[WC] monoclinic Sr-Ca compound Sr5Ca2 [C2/c]: theoretical energy band gap = 0.00 eV